DFT results

| formula | symmetry | case | theory | remark | result |
|---|---|---|---|---|---|
| SiN:H (amorphous, H content 20 at.%, model Si44N62H26) | - | reaction Si-N + HF → Si-F + H-N of one molecule with one Si-N bond, attack at the Si of one SiN4 unit, 1.8 Å bond taken as typical, leaving N shared by 3 Si at 113° and 140° to this bond | r2SCAN+rVV10 | the glass is a bond-switching model; the attacked bond doesn't fully break | zero-point energy correction to the reaction energy (relative to the free gas and the empty glass) 0.14 eV |
| gaseous AsHEt | - | name: ethylhydridoarsenic | binary-encounter-Bethe (BEB) theory on Hartree-Fock orbitals with an ωB97M-V threshold | not checked against measurements | maximum total electron ionization cross section σ_max 10.1 Å²; electron ionization (EI) cross-section peak energy 64 eV |
| SF6/Cu(111), clean surface | - | molecular adsorption, coverage 1.14 nm⁻² | rev-vdW-DF2 | the same calculation in r2SCAN+rVV10 missed its lab check; at best metastable, as a reacted form is lower in r2SCAN+rVV10 | adsorbate binding energy Eb (more negative = stronger binding) -0.18 eV |
| CoCp2 adsorbed on bare Si0.5Ge0.5(100), with buckled dimers (p(2×2)) | - | molecular adsorption, coverage 0.82 nm⁻² | RPBE-D3//r2SCAN+rVV10 | the same calculation in r2SCAN+rVV10 missed its lab check; partly dissociated, with a bond stretched by over 18%; one random arrangement of the alloy | adsorbate binding energy Eb (more negative = stronger binding) -1.47 eV |
| β-Ga2O3 | C2/m | Cl on O's site next to N on O's site, in its lowest form at each charge | r2SCAN meta-GGA | not checked against measurements | relaxation volume of the defect with charge 0 12.6 Å³; biaxial strain coefficient of the formation energy, (001) plane, tensile strain positive, charge state q = 0 -161 meV/%; dE_f/dε (uniaxial stress ∥ [100], tensile ε > 0, q = 0) -42 meV/% |
| an isolated pair of neutral Mn and Te atoms | - | lowest electronic state found | scalar-relativistic r2SCAN | - | energy separation of the two lowest-lying electronic configurations found at an internuclear distance of 1.8 Å 0.89 eV |
| gaseous AsCl2(OEt) | - | name: dichloro(ethoxy)arsine | CCSD(T)//ωB97X-D3(BJ) | not checked against measurements; the ion is at best metastable | adiabatic ionization energy (AIE) 9.87 eV |
| InGaZnO4 | P2/m | (V_In + Sn_In) complex, Ga and Zn ordered in rows, charge -1, spin 1/2, on the In site with 6 O at a mean 2.19 Å and the In site with 6 O at a mean 2.19 Å, about C1 symmetry, nucleus: Ga with 5 O at 1.87 to 2.16 Å, 4.8 Å from the atom with the most spin | r2SCAN on HSE06 geometries | the isotropic part lacks core polarization; in a test radical the isotropic part was over 25% off the all-electron value | gallium-69 contact hyperfine constant -7.62 MHz; axial hyperfine coupling constant b of ⁶⁹Ga (with A∥ = a + 2b) 0.31 MHz |
| RuSi | Pm-3m | Pt_Ru center | r2SCAN meta-GGA | - | Ω_rel (supercell size: 216 sites) 4.4 Å³; separation between the defect atom and its nearest Si neighbour 2.60 Å; Bader net charge of the platinum atom forming the defect -1.13 e |
| amorphous 10:1:1 indium-gallium-zinc oxide | - | In atom (neighbours O at 2.06, 2.12, 2.21, 2.24, 2.24 and 2.63 Å; nearest metal In at 3.23 Å; 2.68 Å from the defect) at interstitial H (charge +1; as a hydroxyl; nearest metals In at 2.7 Å, In at 2.7 Å, In at 2.8 Å, In at 2.8 Å and In at 2.9 Å) | HSE06 ΔSCF on r2SCAN geometries | not checked against measurements; a learned potential made the glass; without the cell's charged background, about 0.2 eV higher per unit of positive charge | ΔBE(In 3d) relative to the In mean in the defect-free film 0.39 eV |
| amorphous Si3N4 with 4.3 NH2 and 4.3 NH per nm² | - | reaction [C6H5S]* + Mo(CO)6 → [C6H5S]Mo(CO)5* + CO at a full inhibitor layer of benzenethiol (bound by PhSH + NH2* → C6H5S* + NH3; 3.4 per nm²), 1.16 nm² cell, gas at 10 Pa | transition-state theory on ωB97M-V//r2SCAN+rVV10 | not checked against measurements; an unconfirmed saddle; its edge-sharing tetrahedra may be unusually reactive; one patch of a glass that a learned potential made; the separated products may be too high; the slab has a lower form; with estimated vibrations | log₁₀ of the net reaction rate per surface site (s⁻¹) at 150 °C, side reactions ignored -27.5; log₁₀ of the net reaction rate per surface site (s⁻¹) at 250 °C, side reactions ignored -22.3; log₁₀ of the net reaction rate per surface site (s⁻¹) at 350 °C, side reactions ignored -18.7 |
| AlMe2(OiPr) adsorbed on α-quartz SiO2(0001) with 9.7 geminal silanols per nm² | - | molecular adsorption, coverage 0.70 nm⁻² | rev-vdW-DF2//r2SCAN+rVV10 | the same calculation in r2SCAN+rVV10 missed its lab check; counts from the monomer, though the vapour can be largely dimers | adsorbate binding energy Eb (more negative = stronger binding) -1.36 eV |
| YIrGe2 | Immm | r²SCAN geometry, a < b < c setting | r2SCAN meta-GGA | - | Sharvin conductance per unit area through the (111) plane 0.393 ×10¹⁵ S/m² |
| SiBr3CH3* decomposition to SiBr2CH3* + Br* on the Si termination of C49-TiSi2(021) in the a < c < b cell setting | - | - | harmonic transition-state theory on rev-vdW-DF2 | this method missed its lab check on barriers | base-10 logarithm of the forward reaction rate constant in s⁻¹ at 200 °C 7.9; base-10 logarithm of the forward reaction rate constant in s⁻¹ at 300 °C 8.7; base-10 logarithm of the forward reaction rate constant in s⁻¹ at 400 °C 9.3; log10 of the reverse rate coefficient in s⁻¹ per surface site at 300 °C, for unit coverages of the reacting species -2.3; log10 of the fraction of gas-phase collisions with the surface that lead to reaction at 300 °C -4.7 |
| the reaction Rh(acac)3(g) + Al(CH3)3(g) → RhAl(s) + 6 C2H4(g) + 6 CO(g) + 3 H2(g) | - | acac: acetylacetonate | optB88-vdW//rev-vdW-DF2 | this method missed its lab check, putting depositions too far uphill | electronic energy of reaction 9.58 eV; reaction Gibbs energy at 200 °C with all gaseous species at partial pressures of 1 bar -0.92 eV; reaction Gibbs energy at 300 °C with all gaseous species at partial pressures of 1 bar -2.82 eV; reaction Gibbs energy at 400 °C with all gaseous species at partial pressures of 1 bar -4.70 eV |
| Si3Ge (P-4m2) with Ga on 6.25% of the Ge sites (7.5×10²⁰ cm⁻³) | - | ordered alloy, periodic array of neutral dopants, at the undoped r2SCAN lattice, no spin-orbit coupling | HSE06 on r2SCAN geometries | not checked against measurements | energy of the conduction valley at 0.33 of the way from Γ to Z relative to the band edge (undoped host) 0.179 eV; change on doping in the energy of the conduction valley at 0.33 of the way from Γ to Z relative to the band edge -0.014 eV |
| fully oxygen-covered TiN(111), with the O adatoms extending the N sublattice and a third of them carrying H | - | Mo atom (in ClMoO2; bonded to 2 O and Cl, and to O of the surface) of the adsorbed product of the step O-H* + MoO2Cl2 → O-MoO2Cl* + HCl, adsorbate coverage of 1.08 per nm² | PBEsol ΔSCF on r2SCAN+rVV10 geometries | not checked against measurements; an idealized termination; the product may have lower forms; less sure for a transition metal in a compound | EB(Mo 3d5/2) + Φ(adsorbate-free surface) − EB(Mo 3d5/2, Mo bonded to 2 O and 2 Cl in MoO2Cl2 gas) -5.30 eV |
| formation of the CClI2⁺/Cl⁻ ion pair in electron collisions with free CCl2I2 molecules | - | - | r2SCAN-D4//ωB97X-D3(BJ) | not checked against measurements | thermochemical threshold Eth(0 K) 6.66 eV |
| NbAs | I41md | unsupported 1.77-nm-thick nanosheet with (001) faces, made, thickness: 12 atomic layers, termination: asymmetric (Nb on top), top-side adsorbate: ordered H at 8.3 atoms/nm², temperature: 300 K, transport axis: in-plane <100> with the lower conductance | RPBE on rescaled r2SCAN geometries | not checked against measurements; functionals differ widely on its moments | width-normalised Sharvin conductance GSh/W 6.28 G₀/nm; ballistic conductance per unit cross-sectional area 0.273 ×10¹⁵ S/m²; (G_bal/A)/(G_bal/A)_bulk 5.11; ratio of electrical conductivity to that of the bulk for a common constant relaxation time 3.31; ballistic conductance ratio G/G_clean (same crystallographic direction) 1.01 |
| ScF3(100) at its fivefold site | - | reaction Sc* + 3 F* + 2 HCl(g) → Sc vacancy + ScFCl2(g) + 2 HF(g) at a top Sc atom (originally bonded to 5 F), 1.62 nm² surface cell | ωB97M-V//r2SCAN+rVV10 | r2SCAN+rVV10 missed its lab check on which materials etch; the vacancy's form may be peculiar to r2SCAN+rVV10 | ΔE_overall per atom removed 5.70 eV |
| diamond cubic Si | - | In_Si center, spin state with total moment 1 μB for defect charge 0 and 0 μB for defect charge -1 | DD-r2SCAN | depends on the cell's size; such values missed their lab check | emission FWHM at 0 K for electron capture in charge state 0 0.08 eV; emission FWHM at 0 K for hole capture in charge state -1 0.05 eV |
| gaseous TiF(OH) | - | name: fluoro(hydroxo)titanium | r2SCAN-D4//ωB97X-D3(BJ) | the singlet is spin-contaminated, so the true gap is probably about twice this | singlet–triplet splitting ΔEST (singlet minus triplet, no ZPE) 0.60 eV |
| Cu3AsSe4 | I-42m | r²SCAN geometry | HSE06 hybrid DFT | its Fermi surface is small, so slight doping could change this greatly | ⟨vF⟩ 2.84 ×10⁵ m/s |
| clean (0001) facet of Ru | - | reaction HfCp(OMe)3 → Hf(C5H5)(OMe)2* + OMe* (HfCp(OMe)3 = (cyclopentadienyl)trimethoxohafnium) at a full inhibitor layer of butanethiol (bound by BuSH → C4H9S* + ½ H2; 5.7 per nm²), less one molecule per cell,, A = 1.57 nm², P = 10 Pa | transition-state theory on r2SCAN+rVV10 | not checked against measurements; from a constrained structure, not a true saddle; with estimated vibrations | log10 of the prefactor of the reaction from the adsorbed state in s⁻¹ at 250 °C 9.1; log10[k(250 °C)/s⁻¹] for the adsorbed precursor state reacting -23.5 |
| hydrogenated amorphous silicon (a-Si:H) containing 10% hydrogen (H12Si108 supercell) | - | one HF molecule | rev-vdW-DF2 on r2SCAN+rVV10 geometries | not checked against measurements; a learned potential made the glass; for the intact gas, which may also react with the glass; in some cells a lower path may be missing, or another electronic state may be lower, or one of the path's saddles is unconfirmed, so the barrier may be too low | energy barrier for permeation from the gas phase to the highest saddle point on the most favourable path through the glass, median across 5 simulation cells 2.15 eV; migration barrier from the lowest-energy site to the highest saddle point on the most favorable path through the glass, median across 5 simulation cells 2.53 eV |
| second intermediate of Si-O bond breaking in the aqueous etching of SiO2 by NH3 (modeled with the Si(OH)F2-OSiH3 cluster) | - | 3 further explicit waters, etchant at 1 mol/L, associative path; at this point: adduct | ωB97M-V/SMD//B3LYP-D4 | - | Wiberg bond index (WBI) for the Si-O bond to the departing group 0.58; intrinsic atomic orbital partial charge on the central silicon atom 1.90 e; IAO partial charge of the leaving oxygen atom -1.04 e; Si-N Wiberg bond order (new bond) 0.44 |
| Ir-for-Ni substitution in amorphous Ni60Nb40 | - | arithmetic mean over sites | PBEsol on r2SCAN geometries | not checked against measurements; a learned potential made the glass; only 2 sites gave a value; sites were chosen for an easy hop of the host's atom | E_bind to an adjacent Ni vacancy (> 0 for attraction) 0.14 eV; vacancy exchange barrier with a neighboring Ni vacancy 0.42 eV |
| Al2O3 on gallium-terminated (001) GaAs | - | O atom (bonded to 3 Al at 1.73 to 1.87 Å; 6.2 Å into the amorphous Al2O3 from the interface) in a stack | PBEsol ΔSCF on HSE06 geometries | atoms' shifts narrowly missed their lab check; one small model of the interface | O 1s core-level shift with respect to the mean binding energy in the a-Al2O3 interior 0.03 eV; initial-state O 1s core-level shift with respect to the average line position inside the a-Al2O3 0.01 eV; ΔBE(O 1s) from final-state screening (vs. a-Al2O3 interior average) 0.02 eV |
| Mo(100) slab, initially bare, with N surface coverage of 1.3 atoms per square nanometre | - | removal of one surface atom as Mo(g), 0.79 nm² surface cell | rev-vdW-DF2//r2SCAN+rVV10 | not checked against measurements; an upper bound; r2SCAN+rVV10's magnetism here may be an artefact | energy required for removal at the least strongly held site found, any ligands being taken from the surface 7.17 eV |
| Si-terminated fluorite NiSi2(111) under a monolayer of hexagonal BN | - | as-cut d12 = 0.78 Å, second layer (Ni), 151 Å² surface cell | r2SCAN meta-GGA | not checked against measurements | k∥-conserving fraction of electron reflection 1; fraction of electrons undergoing interband reflection 0.23 |
| amorphous 2:2:1 indium-gallium-zinc oxide | - | In atom (with a share of the trapped electrons; neighbours O at 2.13, 2.21, 2.25, 2.37 and 2.45 Å; nearest metal Ga at 2.59 Å; 3.74 Å from the defect) at interstitial H (charge -1; as a hydroxyl; nearest metals Zn at 2.3 Å, Zn at 2.4 Å, Ga at 2.7 Å, Zn at 2.7 Å and Ga at 2.7 Å) | HSE06 on r2SCAN geometries | such values missed their lab check, which had only other elements; a learned potential made the glass; the structure isn't a minimum in HSE06; metals trap two of the electrons, and in HSE06 such forms are almost never as stable as charge +1 | nuclear quadrupole interaction constant C_Q(¹¹⁵In) 306 MHz; quadrupole asymmetry parameter η 0.69 |
| gaseous CrO2H2 | - | name: dihydridodioxochromium | ωB97M-V without VV10//ωB97X-D3(BJ) | not checked against measurements | electronic contribution to the mean static polarizability 6.20 Å³ |